Computed values

## HfZrPd3 (C2/m)
DFT (r2SCAN) results
electrons per atom (filled shells, Hf 5d): 2.9
band centre from the Fermi level (filled shells, Hf 5d): -2.83 eV
electrons per atom (filled shells, Zr 4d): 2.9
band centre from the Fermi level (filled shells, Zr 4d): -2.52 eV
electrons per atom (filled shells, Pd 4d): 9.2
band centre from the Fermi level (filled shells, Pd 4d): -3.71 eV

## Y2Au4ZnAl3 (P-4m2)
DFT (r2SCAN) results
absorption of a small sphere in water (400 to 700 nm): 25 μm²/μm³
absorption of a small sphere in water (700 to 1350 nm): 4.8 μm²/μm³

## RbSb2Cl7 (P-1)
r²SCAN+rVV10 shifted to the HSE06 gap results
refractive index at 589 nm (at 38° from a): 1.98
refractive index at 589 nm (at 49° from b): 2.03
refractive index at 589 nm (at 38° from c): 2.06

## Rh8In (I4/mmm)
DFT (r2SCAN) results
resistivity times mean free path along worst axis: 8.16 ×10⁻¹⁶ Ω m²
spin polarisation of current: 35 %

## RbPbTbBr6 (P-31c)
r²SCAN+rVV10 shifted to the HSE06 gap results
refractive index at long wavelengths: 1.86
electronic permittivity: 3.45
refractive index at 589 nm: 1.91
birefringence at long wavelengths: 0.043
birefringence at 589 nm: 0.052
Abbe number: 22

## ordered Mg0.5Cd0.5 (Pmma)
DFT (r2SCAN) results
interband ε2 (3 eV): 5.7
interband ε2 (5 eV): 0.84

## ZnNi2O4 (I41/a)
r²SCAN+U results
field gradient Vzz (Zn): 0.184 ×10²¹ V/m²
field gradient's asymmetry (Zn): 0.00
quadrupole coupling size (Zn): 0.544 MHz
highest NQR line (Zn): 0.163 MHz
field gradient Vzz (Ni): -5.05 ×10²¹ V/m²
field gradient's asymmetry (Ni): 0.21

## CaY2Te2Se2 (P2/m)
r²SCAN+rVV10 shifted to the HSE06 gap results
refractive index at 589 nm (at 5° from c): 2.78
refractive index at 589 nm (nearly perpendicular to the bc plane): 2.93
refractive index at 589 nm (along b): 2.95

## Ti2NiPt (Pmmn)
DFT (r2SCAN) results
volume: 15 Å³ per atom

## GaRhTaO6 (P42nm)
DFT (r2SCAN) results
electrons per atom (filled shells, Ga 4s): 0.5
band centre from the valence band top (filled shells, Ga 4s): -6.84 eV
electrons per atom (filled shells, Ga 4p): 0.7
band centre from the valence band top (filled shells, Ga 4p): -5.08 eV
electrons per atom (filled shells, Rh 4d): 6.9
band centre from the valence band top (filled shells, Rh 4d): -3.26 eV

## Mg4Cu (I4/m)
DFT (r2SCAN) results
reflectance (450 nm): 88 %
reflectance (550 nm): 87 %
reflectance (633 nm): 86 %
reflectance (650 nm): 86 %

## CaLaNi4Ge4 (P4/mmm)
DFT (r2SCAN) results
bulk modulus: 104 GPa

## Ca3WO6 (R-3)
DFT (r2SCAN) results
mean electron mass: 2.20 electron masses

## Lu3Ru2Cu (P4/mmm)
DFT (r2SCAN) results
reflectance (450 nm): 46 %
reflectance (550 nm): 49 %
reflectance (633 nm): 49 %
reflectance (650 nm): 51 %

## ZnPt2Se3 (P-3m1)
DFT (r2SCAN) results
reflectance (450 nm): 50 %
reflectance (550 nm): 47 %
reflectance (633 nm): 48 %
reflectance (650 nm): 48 %

## Ca2Cu2Al3 (C2/m)
DFT (r2SCAN) results
mean Bader basin volume (Ca): 15.0 Å³
mean Bader basin volume (Cu): 25.7 Å³
mean Bader basin volume (Al): 18.6 Å³

## Zr3FeIr2Ga2Al (Cm)
DFT (r2SCAN) results
elastic constant (C11): 279 GPa
elastic constant (C12): 115 GPa
elastic constant (C13): 108 GPa
elastic constant (C22): 216 GPa
elastic constant (C23): 110 GPa
elastic constant (C33): 282 GPa

## V6PdGe (Pm-3)
DFT (r2SCAN) results
net moment: 0.0 μB per atom

## Sr6Mn5O15 (R32)
hybrid DFT (HSE06) results
computed band gap: 2.6 eV

## SrAg11Zn (C2/m)
DFT (r2SCAN) results
shear modulus: 24.3 GPa
Young's modulus: 66.4 GPa
Poisson ratio: 0.37
density: 9.01 g/cm³
hydrostatic bulk modulus: 82.9 GPa
universal anisotropy index: 0.69

## La3Ni2Ga3 (C2/m)
DFT (r2SCAN) results
shear modulus: 28.8 GPa
Young's modulus: 75.2 GPa
Poisson ratio: 0.31
density: 6.92 g/cm³
hydrostatic bulk modulus: 63.0 GPa
universal anisotropy index: 1.7

## ScV2Pd9 (P4/mmm)
DFT (r2SCAN) results
quadrupole coupling size (V): 2.34 MHz
highest NQR line (V): 0.501 MHz

## SrHfS3 (R3c)
r²SCAN shifted to the HSE06 gap results
computed onset above band gap: 0.07 eV
onset of direct absorption at 10 per μm: 2.65 eV
direct absorption at 589 nm: 0.00 per μm
efficiency of an ideal solar cell 0.5 μm thick by direct absorption: 14.6 %

## VOF2 (P1)
hybrid DFT (HSE06) results
computed band gap: 2.4 eV